First-principles data

1. MgBeF4 (space group Cmcm), (112) surface: r2SCAN+rVV10 surface energy 0.7 J m-2
2. Cs2MgGeTe4 (space group C2), (010) surface: r2SCAN+rVV10 surface energy 0.2 J m-2
3. Co₁₇P₈ (space group Fm3̄m), (100) facet: DFT-r2SCAN surface energy 2.1 J m-2
4. SnONH (space group Pnma): HSE06+D3 calculated minimum vertical gap between the valence and conduction bands 2.64 eV, density 6.21 g/cc, formation energy with respect to competing phases 18 meV per atom
5. TaWC₂ (space group P4/mmm): DFT-r2SCAN volume 11 Å^3/atom
6. NdNiSb₂ (space group P4/nmm), (001) facet, without spin polarization: DFT-r2SCAN E_vac − EF 4.7 eV
7. Li₃Ni₃TaO₇ (space group R3), temperature: 300: r2SCAN+U four-phonon contribution to the total scattering rate of heat-carrying phonons at room temperature (BTE, r2SCAN+U) 4.5 %, mean free path at which the normalized cumulative κph reaches 0.5 at room temperature in r²SCAN+U BTE calculations 46.8 nm
8. Mg6Si4C4O7 (space group P-3m1): DFT-r2SCAN formation energy from the elements -2.0 eV atom⁻¹
9. Rh3Sn2Ge (space group P-62m), spin-orbit: if heavy: the Boltzmann equation for a metal (on r2SCAN's electron-phonon coupling, with PBEsol's spin-orbit correction) intrinsic (phonon-limited) resistivity ρe-ph at room temperature (r²SCAN plus SOC correction, if any) 6.43 μΩ·cm, r2SCAN electron-phonon resistivity at room temperature in the lowest-resistivity direction, including any SOC correction 2.43 μΩ·cm, ρ_max/ρ_min over directions (r2SCAN, SOC-corrected where applicable) 14.97, conduction-electron mean free path at room temperature calculated with r2SCAN plus any correction for spin-orbit interaction 21.5 nm, Drude relaxation time at room temperature 25.8 fs, ρ(300 K) for 8 nm × 8 nm wire (r2SCAN, SOC-corrected where applicable) 4.7 μΩ·cm
10. rutile TiO2 (space group P42/mnm): DD-r2SCANH excess of the smallest direct bandgap over the fundamental bandgap at the DD-r2SCANH level 0.00 eV
11. ZnSi36C36 (space group P-3m1): DFT-HSE06 magnetic moment per atom 0.0 μB per atom
12. Zr₉S₂ (space group P2₁/c), wavelength: 633, thickness: 10: PBEsol, from the optical spectrum plasma frequency ωp of the free electrons 1.73 eV
13. NiP (space group P6₃/mmc): DFT-r2SCAN maximum plasma frequency over all directions 6.83 eV, ρλ product 9.3 10⁻¹⁶ Ω m², minimum ρλ over the transport axes 8.3 10⁻¹⁶ Ω m², ρλ along the worst axis 9.9 10⁻¹⁶ Ω m², root-mean-square Fermi speed ⟨v_F²⟩^(1/2) 7.64 10⁵ m/s, c-axis plasma energy ħω_p 6.83 eV
14. HgTaO₃ (space group P4̄c2): DFT-r2SCAN magnetic moment per atom 0.0 μB per atom
15. GaVO₄ (space group P2/c): r2SCANh volume 10 Å^3/atom
16. AgIn2AsTe2 (space group I-4m2): r2SCAN+rVV10 aa component of the lattice thermal conductivity tensor at room temperature (BTE with r2SCAN force constants) 2.31 W/m-K, BTE-calculated b-direction phonon thermal conductivity κph at room temperature in r2SCAN 2.31 W/m-K, lattice thermal conductivity κL in the c direction at room temperature from the phonon BTE with the r2SCAN functional 1.28 W/m-K, MFP below which phonons contribute 50% of κ_lat at room temperature (r²SCAN, BTE) 19.4 nm, isotopically pure average lattice thermal conductivity at room temperature (r2SCAN, BTE) 1.97 W/m-K, fractional four-phonon contribution to the inverse lifetime of heat-carrying phonons at room temperature from Boltzmann transport theory at the r2SCAN level 29.0 %
17. Ho5CuBi3 (space group P63/mcm): DFT-r2SCAN volume 26 Å^3/atom
18. ZnGe₅As₂ (space group P4̄m2): DFT-HSE06 magnetic moment per atom 0.0 μB per atom
19. FrH (space group Fm3̄m): DFT-r2SCAN density 5.41 g/cc, formation energy with respect to competing phases -59 meV per atom
20. Y₂Ti₄O₁₁ (space group R3̄c): DFT-r2SCAN volume 11 Å^3/atom
21. MgHg₃Te₄ (space group P4̄3m): r2SCAN+rVV10 volume 34 Å^3/atom
22. wurtzite GaSb (space group P6₃mc), temperature: 300: derived from AMSET without the carriers' screening of phonons (r2SCAN's bands fitted to HSE06's, with spin-orbit coupling), and from the phonons' Boltzmann equation (r2SCAN) peak n-type ZT at 900 K with the lattice thermal conductivity scaled from 300 K 0.49
23. Fe₂TiO₅ (space group C2/c): r2SCAN+U maximum local magnetic moment 3.84 μB, magnetisation μ0M 0.00 T, energy by which FM order is favored over the best competing order -151 meV per magnetic atom
24. LiBe₂AlS₄ (space group I4̄): DFT-r2SCAN formation energy from the elements -1.3 eV atom⁻¹